DFT results

MgS4SeZn4 [R3m] ((0001) in-plane biaxial strain of +2%) was studied in optB86b-vdW, where its theoretical E_g^dir equals 1.566 eV.

Within PBE0, ordered In0.4Al0.6P [I-4m2] (at 1 GPa) is found to have a theoretical E_g^dir of 2.795 eV.

CuPPd [F-43m] was studied in vdW-DF-cx, where its V/N equals 14.5 Å3/atom.

Within r²SCAN, LaLuO3 [Pnma] (+1% uniaxial strain along [100]) is found to have a longest O–neighbour distance in the first coordination sphere of 2.538 Å and an average transverse strain of -0.314 %.

Au2SbSn [R-3m] ((11-20) in-plane biaxial strain of -1.5%) was studied in GGA-PBEsol (remark: without LO-TO splitting), where its ω_max(Γ) equals 137 1/cm.

Within HSE, BaGa2Sn3 [P6/mmm] (remark: doubtful: it includes the strain energy of another functional's geometry) is found to have a formation energy per atom of -0.20 eV/atom.

BiO3Y [R-3] was studied in r2SCAN+D3(BJ), where its V/N equals 15.2 Å3/atom.

Within HSE, AlGaSc6Si4 [C2/m] ((001) in-plane biaxial strain of +1.6%) is found to have a D(E) averaged from about 0.4 eV below to about 0.4 eV above E_F of 0.414 states/eV per atom, an elastic strain energy of 7.350 meV per atom and an average of the two in-plane principal stresses (tension taken as positive) of 3.795 GPa.

Mg2PtPd [I4/mmm] was studied in r²SCAN, where its cell parameter a equals 4.281 Å, its length of lattice vector c equals 6.783 Å, its crystal density equals 9.354 g cm⁻³ and its ⟨d_NN⟩ equals 2.731 Å.

HgMg4STe4 [R3m] (same cell size and shape as Cd4HgSTe4) was studied in HSE, where its theoretical E_g^dir equals 1.346 eV.

Within GGA-PBEsol, ordered Sr0.5Ca0.5N2 [C2] (+2% uniaxial deformation along [010]) is found to have a V/N of 13.7 Å3/atom.

Within r2SCAN+D3(BJ)-ATM, K2CdSnS4 [I-4] is found to have a V/N of 28.1 Å3/atom.

GaNTi2 [R3m] (same cell size and shape as Ti2AlN) was studied in GGA-PBEsol, where its product of resistivity and electron mean free path in the ab plane equals 14.20 10⁻¹⁶ Ω m² and its (ρλ)_c equals 21.67 10⁻¹⁶ Ω m².

AsMoP [Cmc2_1] was studied in LDA, where its formation energy per atom equals -0.49 eV/atom.

Within r²SCAN, TlSe-type In0.5Ga0.5Te [I4/mcm] ((110) in-plane biaxial strain of +2%) is found to have an elastic strain energy of 4.188 meV per atom and an average of the two in-plane principal stresses (tension taken as positive) of 1.052 GPa.

Within MACE-MPA-0 (machine-learned potential), I2KTl [R3m] is found to have a V/N of 46.5 Å3/atom.